Task: estimate the r²SCAN result for migration of the Li interstitial in 3C-SiC (path: the lowest for long-range travel, charge +1) (remark: not checked against measurements).
Answer: lowest principal value of the elastic dipole difference, saddle point minus orientation-averaged ground state (positive = expansive) -4.1 eV, middle eigenvalue of ΔP = P_saddle − ⟨P_ground state⟩, with ⟨ ⟩ the average over orientations (positive for lattice expansion) 5.5 eV and highest principal value of the activation elastic dipole tensor (saddle point minus orientation-averaged ground state, positive for expansion) 5.5 eV

Task: estimate the PBEsol ΔSCF on r²SCAN+rVV10 geometries result for a Mo atom (in F5Mo; bonded to 5 F, and to C of the surface) of reacted MoF6 (split into CH3F5Mo (with CH3 from the slab, with no bond to the surface) and F (on Si)) on amorphous SiO2 with 2.1 OSiMe3 and 2.1 OH per nm² (coverage 0.69 per nm²) (remark: its lab check passed, but had no case like this; one small patch, and a learned potential made the glass; the surface is metastable, as it has a lower form; its calibration, in a metal, may not carry over; other products may be lower; less sure, as electrons probably drifted into a level that the hole pulls down; functionals disagree widely; less sure for a transition metal in a compound).
Answer: Mo 3d5/2 XPS binding energy referred to the vacuum level of the surface before adsorption and calibrated to a single measured peak 238.91 eV

Q: What does r²SCAN give for Hf-site Li in ferroelectric orthorhombic HfO2?
A: The shortest Li–O separation, defect charge 0 is 1.89 Å, the off-center displacement of Li (charge state 0) is 0.46 Å, the shortest Li–O separation, defect charge -1 is 1.93 Å, the off-center displacement of Li (charge state -1) is 0.34 Å, the shortest Li–O separation, defect charge -3 is 2.00 Å and the off-center displacement of Li (charge state -3) is 0.33 Å.

Task: estimate the scalar-relativistic Hartree-Fock result for an isolated pair of neutral Na and Ta atoms (lowest electronic state found, relative to the separate atoms) (remark: not checked against measurements; lacks spin-orbit coupling, which matters here).
Answer: interaction potential at an internuclear distance of 1.5 Å 13.69 eV, interaction potential at an internuclear distance of 1.6 Å 9.693 eV, interaction potential at an internuclear distance of 1.8 Å 5.275 eV, interaction potential at an internuclear distance of 2 Å 3.134 eV, interaction potential at an internuclear distance of 2.2 Å 1.764 eV and interaction potential at an internuclear distance of 2.4 Å 0.950 eV

Task: estimate the PBEsol + Boltzmann transport with a constant mean free path result for Ca2Hg (Pnma) (r2SCAN structure, axes b < a < c) (remark: the same calculation in r2SCAN missed its lab check; so anisotropic that a polycrystal's value can lie far from the mean).
Answer: nH(295 K) from the magnitude of the mean Hall coefficient 0.762 ×10²² cm⁻³ and Hall mobility at 295 K divided by the mean free path in nm 3.68 cm2/V·s

Q: What does harmonic transition-state theory on r²SCAN+rVV10//rev-vdW-DF2 give for the reaction CNC(CH3)NC* → CNC(CH2)NC* + H* on Rh(111) (remark: the same calculation in rev-vdW-DF2 missed its lab check on barriers; the slab's lower magnetic state isn't used)?
A: The log10 of the forward rate constant in s⁻¹ at 200 °C is -2.4, the log10 of the forward rate constant in s⁻¹ at 300 °C is 0.1, the log10 of the forward rate constant in s⁻¹ at 400 °C is 1.9 and the log10 kb (s⁻¹ per site, unit coverages) at 300 °C is 6.0.

Q: What does PBEsol at r²SCAN's lattice give for a complex of Zr-site Ta and O-site C in monoclinic ZrO2 (charge -1, at a 4-fold site of O, C1 symmetry)?
A: The d(C–Ta) at the defect is 1.991 Å.

Q: What does rev-vdW-DF2 with spin-orbit coupling give for 1L HfS2 on 1L ZrS2 with parallel alignment and AbC-AbC stacking order (sites lettered from the bottom, anions in capitals, strained to a common lattice) (remark: not checked against measurements)?
A: The valence-band maximum (VBM) at Γ vs. vacuum above the slab is -6.456 eV, the layer-projected weight of the valence band maximum (VBM) on layer 1 from the bottom is 51 %, the layer-projected weight of the valence band maximum (VBM) on layer 2 from the bottom is 49 %, the energy of the conduction band bottom at M with the top-side vacuum level set to zero is -5.496 eV, the projected weight of the lowest-energy conduction band state on layer 1 from the bottom is 94 % and the projected weight of the lowest-energy conduction band state on layer 2 from the bottom is 6 %.

Q: What does HSE06 give for Ni-doped polar orthorhombic ZrO2 (Pca2₁) with Ni on 3.12% of cation sites and charge-compensating vacancies on 1.56% of O sites (stress-free, one quasi-random Zr31NiO63 cell, single domain, axis 1 the long one and 3 along the polarization as counted from fluorite) (remark: not checked against measurements)?
A: The piezoelectric coefficient e33 is -1.23 C/m², the piezoelectric coefficient e31 is -1.80 C/m², the piezoelectric coefficient e32 is -1.66 C/m², the piezoelectric coefficient e15 is -0.29 C/m² and the piezoelectric coefficient e24 is 0.62 C/m².

Task: estimate the ωB97M-V//ωB97X-D3(BJ) result for gaseous Co(CO) (name: carbonylcobalt) (remark: spin-contaminated).
Answer: vertical ionization energy 6.92 eV and adiabatic ionisation energy 6.61 eV

Task: estimate the r²SCAN result for C-site Si in B4 C1 (Cm, No. 8) (on the 2a site with 6 B neighbours at a mean 1.74 Å).
Answer: shortest Si–B separation, defect charge 0 1.81 Å and off-center displacement of Si (charge state 0) 0.17 Å

Task: estimate the r²SCAN + Boltzmann transport with a constant relaxation time result for ZrRe2 (P63/mmc) (r2SCAN structure) (remark: this method missed its lab check on Hall coefficients for a constant mean free path).
Answer: ordinary RH (B ∥ a, B → 0, 295 K) -1.16 ×10⁻¹⁰ m³/C, RH (ordinary, B → 0, B ∥ c, T = 295 K, negative if electron-like) 3.93 ×10⁻¹⁰ m³/C and ordinary ⟨RH⟩ (295 K, B → 0, orientation average) 0.538 ×10⁻¹⁰ m³/C

Q: What does LAK on r²SCAN geometries give for an O atom (bonded to 1 In, 2 Ga and 1 Zn at 1.89 to 2.26 Å) in amorphous InGaZnO4 of low density (4.75 g/cm³) (defect-free, quenched sample 1) (remark: such values missed their lab check; a learned potential made the glass)?
A: The NQCC C_Q for ¹⁷O is -1.73 MHz.

Q: What does r²SCAN+rVV10 give for tetragonal (P42/nmc) Hf0.5Zr0.5O2 with Mg on 3.12% of the cation sites, compensating vacancies on 1.56% of the O sites and uncompensated vacancies on 3.12% of the O sites (stress-free, one quasi-random Zr16Hf15MgO61 cell) (remark: the tetragonal cell is distorted, and is tetragonal only on average)?
A: The effective coordination number of O is 3.4 and the mean bond length at O sites is 2.141 Å.

Q: What does HSE06 on r²SCAN geometries give for an O atom (bonded to 1 Ga and 3 Zn; 3.99 Å from the defect) at an O vacancy holding one H (charge +1; as H on metal; the missing O was bonded to 2 Ga and 2 Zn; nearest metals Ga at 1.8 Å, Zn at 2.1 Å, Ga at 2.4 Å, Zn at 2.6 Å and Ga at 3.4 Å) in amorphous gallium-zinc oxide (2:1 Ga:Zn) (remark: such values missed their lab check; a learned potential made the glass)?
A: The NQCC C_Q for ¹⁷O is -4.35 MHz.

Q: What does binary-encounter-Bethe (BEB) theory on Hartree-Fock orbitals with an ωB97M-V threshold give for gaseous SnF4(py) (name: tetrafluoro(pyridine)tin) (remark: not checked against measurements)?
A: The total electron impact ionisation cross-section at 12 eV is 0.119 Å², the total electron impact ionisation cross-section at 15 eV is 0.725 Å², the total electron impact ionisation cross-section at 20 eV is 2.99 Å², the total electron impact ionisation cross-section at 30 eV is 8.31 Å², the total electron impact ionisation cross-section at 50 eV is 13.9 Å² and the total electron impact ionisation cross-section at 70 eV is 15.9 Å².

Q: What does ωB97X-D3(BJ) give for gaseous SOI2 (name: diiodooxosulfur)?
A: The harmonic normal-mode frequency no. 1 of 6 counted from the lowest is 91 cm-1, the harmonic normal-mode frequency no. 2 of 6 counted from the lowest is 211 cm-1, the harmonic normal-mode frequency no. 3 of 6 counted from the lowest is 251 cm-1, the harmonic normal-mode frequency no. 4 of 6 counted from the lowest is 392 cm-1, the harmonic normal-mode frequency no. 5 of 6 counted from the lowest is 398 cm-1 and the harmonic normal-mode frequency no. 6 of 6 counted from the lowest is 1248 cm-1.

Q: What does r²SCAN+rVV10 give for the reaction Hf(NMe2)4 → C8H23HfN4* + H* (by C-H scission; Hf(NMe2)4 = tetrakis(dimethylamido)hafnium) on bare WC(0001), ending in W (0.88 nm² cell) (remark: crowded by its periodic images)?
A: The Bader charge on the reacting W atom in the transition state is 0.86 e, the Bader charge on the reacting C atom in the transition state is 0.17 e and the Bader charge on the reacting H atom in the transition state is -0.18 e.

Q: What does rev-vdW-DF2 give for a 3-atom W cluster on β-Si3N4(0001) with 6.0 Si-H and 6.0 NH per nm² (lowest form found, including any reaction with the surface) (remark: the same calculation in r2SCAN+rVV10 missed its lab check; it reacts with the surface, and a lower structure may well be missing)?
A: The −E_form per atom of the adsorbed cluster, relative to isolated adatoms (positive = stable) is 2.28 eV, the energy per atom relative to the bulk metal is 3.19 eV and the E_bind per atom, free-atom reference (positive = stable) is 5.54 eV.

Task: estimate the r²SCAN on r²SCAN+rVV10 geometries result for an F atom (in F5Mo; bonded to Mo, and to Al of the surface; F-Mo 2.06 Å, F-surface Al 1.84 Å) of reacted MoF6 (split into F5Mo (on Al and Ru) and F (on Al and Ru)) on bare, unpassivated (110) RuAl (coverage 1.00 per nm²) (remark: other products may be lower).
Answer: ground-state QTAIM charge of F -0.80 e, Bader charge on F in the core-hole state, including the charge of the hole -0.09 e and number of electrons gained by the adsorbate on core-hole formation from Bader analysis, which overestimates the charge transfer 0.55

Task: estimate the r²SCAN-D4/SMD//B3LYP-D4 with no outer waters result for the aqueous half-reaction [SbF3(OH)3]⁻ + 2 H⁺ + 2 e⁻ ⇌ [SbF3(OH)]⁻ + 2 H2O (remark: the same calculation in ωB97M-V/SMD missed its lab check; the method's mean absolute error on like measurements is 0.26 V).
Answer: standard reduction potential E° versus the standard hydrogen electrode 0.43 V

Task: estimate the ωB97M-V/SMD//B3LYP-D4 result for the third intermediate in the aqueous cleavage of the Si-N bond of Si(OH)3-NH2 (a cluster model of silicon nitride) by F⁻ (3 further explicit waters, etchant at 1 mol/L, associative path; at this point: adduct).
Answer: WBI(Si–N_leaving) 0.37, q_IAO(central Si) 1.86 e, leaving-nitrogen IAO charge -0.77 e and Wiberg index of the Si–F bond just formed 0.49

Task: estimate the rev-vdW-DF2 result for AlClF* → AlF* + Cl* on the Al-terminated Al3Ti(110) surface (remark: this method puts whole depositions too far uphill).
Answer: reaction energy with each species adsorbed separately 0.45 eV

Task: estimate the HSE06 on r²SCAN+rVV10 geometries result for HfO2:Gd,Ta (6.25 and 6.25 cat%, respectively) in the monoclinic P21/c phase (stress-free, one quasi-random Hf28Gd2Ta2O64 cell) (remark: not checked against measurements; 4f levels left out).
Answer: theoretical E_gap (counting any defect levels) 5.2 eV